First-principles data

Crystal	Symmetry	System	Functional	Remark	Result
bare (-111) surface of monoclinic HfO2	-	band of the rock of CH3 bonded to N (mixed with the antisymmetric N-C stretch of CH3 bonded to N; the lower in wavenumber of 2 such; 3 modes per cell) at the reacting site after the step SiMe3(NMe2) → SiMe3* + NMe2*, 1.3 nm² cell	rev-vdW-DF2	not checked against measurements; the product may have lower forms	per-cell infrared absorption intensity for light polarized normal to the surface 3.4 km/mol
Ta2Si	No. 140	free-standing 0.72 nm thick (100) film, 7 atomic layers, both faces Si-terminated, 300 K, current along [001]	RPBE on rescaled r2SCAN geometries	not checked against measurements	ballistic conductance per width G/W at -0.2 eV relative to the Fermi level 6.87 G₀/nm; ballistic conductance per width G/W at -0.1 eV relative to the Fermi level 8.14 G₀/nm; ballistic conductance per width G/W at +0.1 eV relative to the Fermi level 6.17 G₀/nm; ballistic conductance per width G/W at +0.2 eV relative to the Fermi level 5.12 G₀/nm